Calculated properties

adsorbate-free Cu (111) facet, surface Cu atom (bonded to 9 Cu, and to Mg of the adsorbate; level with the adsorbate-free surface's top heavy atom; one of 4 alike) beside intact adsorbed MgCp2, adsorption density 1.14 nm⁻² by r2SCAN ΔSCF on r2SCAN+rVV10 geometries (remark: its lab check passed, but had no case like this; partly dissociated, with a bond stretched by over 18%; at best metastable, as a reacted form is lower) → binding energy Eb of the copper 2p3/2 level with respect to the Fermi energy after calibration to one experimental line 932.58 eV, Cu 2p3/2 binding energy shift relative to the substrate peak -0.22 eV, initial-state contribution to the substrate-referenced copper 2p3/2 binding-energy shift -0.29 eV, ΔBE_final(Cu 2p3/2) vs. substrate peak 0.07 eV